| Formula | System | Functional | Remark | Result |
|---|---|---|---|---|
| reaction NiCp2* + H* → Ni(Cp)* + CpH* on Al-terminated Ni2Al3(10-11) | - | harmonic transition-state theory on RPBE//rev-vdW-DF2 | the path may rise further; only an estimate, as no saddle converged | 200 °C forward rate constant per site at unit coverages, log10(k/s⁻¹) -8.1; 300 °C forward rate constant per site at unit coverages, log10(k/s⁻¹) -4.3; 400 °C forward rate constant per site at unit coverages, log10(k/s⁻¹) -1.7; log10 of the reverse rate coefficient in s⁻¹ per surface site at 300 °C, for unit coverages of the reacting species -25.5 |
| the reaction Mo(PhEt)2* → Mo(PhEt)* + PhEt* on Mo(110) precovered with 1.1 PhEt per nm² | 1.75 nm² cell, PhEt: ethylbenzene | harmonic transition-state theory on optB88-vdW//rev-vdW-DF2 | the same calculation in rev-vdW-DF2 missed its lab check on clean surfaces' barriers; only an estimate, as no saddle converged; may be too fast, as any rise to the separated fragments isn't counted | 200 °C forward rate constant, log10(k/s⁻¹) 1.2; 300 °C forward rate constant, log10(k/s⁻¹) 3.1; 400 °C forward rate constant, log10(k/s⁻¹) 4.4 |